Si(100)-(2×1), with one H on each dimer atom, etch step (*Si)2SiCl2 + HCl(g) → (*Si)SiCl3 + *SiH (HCl breaking the Si-Si back bond; once the site has reacted with 1 HCl), 1.18 nm² cell
functional: rev-vdW-DF2//r²SCAN+rVV10
remark: not checked against measurements
adsorption energy before reaction (negative if bound): -0.18 eV
reaction energy (from the separated reactants to the product, at the best site found): -0.53 eV

amorphous SiO2 with an OH coverage of 4.1 nm⁻², etch step (*O)2SiF2 + HCl(g) → (*O)SiClF2 + *OH (HCl breaking the Si-O back bond), at a site where one Si atom starts bonded to F at 1.58, F at 1.58, O at 1.59, O at 1.61 Å, 1.45 nm² cell
functional: RPBE//r²SCAN+rVV10
remark: not checked against measurements; one patch of a glass that a learned potential made; one site of one small amorphous model; the reference surface relaxed to a lower form; the surface is metastable, as it has a lower form
adsorption energy before reaction (negative if bound): -0.05 eV
reaction energy (from the separated reactants to the product): 0.59 eV
reaction energy (from the separated reactants to the product, at the best site found): -0.09 eV

otherwise H-terminated Ge(001)-(2×1), reaction B2H6(g) → BH3* + BH3(g) (dissociative adsorption; one BH3 stays on the Ge atom) at the two atoms of one dimer (bare Ge and bare Si), 2.56 nm² cell
functional: HSE06-D3(BJ)//r²SCAN+rVV10 with a ωB97M-V cluster correction
remark: not checked against measurements
adsorption energy before reaction (negative if bound): -0.33 eV
reaction energy (from the separated reactants to the separated products): 0.16 eV

4H-SiC(000-1), otherwise H-terminated, reaction SiHCl3(g) → SiCl3* + H* (dissociative adsorption) at two neighbouring top atoms (bare C and bare C), 0.98 nm² cell
functional: HSE06-D3(BJ)//r²SCAN+rVV10
remark: not checked against measurements
adsorption energy before reaction (negative if bound): -0.60 eV
reaction energy (from the separated reactants to the product): -4.86 eV

amorphous HfO2 with 6.7 OH/nm², reaction O-H* + SiMe3(NMe2) → O-SiMe3* + HNMe2 (first ligand exchange), 1.19 nm² cell
functional: rev-vdW-DF2//r²SCAN+rVV10
remark: not checked against measurements; one patch of a glass that a learned potential made
adsorption energy before reaction (negative if bound): -0.96 eV
reaction energy (from the separated reactants to the separated products): -0.71 eV
reaction energy (from the separated reactants to the separated products, at the best site found): -0.89 eV
reaction energy (from the separated reactants to the adsorbed products, before desorption): -1.24 eV
desorption energy of the gaseous product: 0.53 eV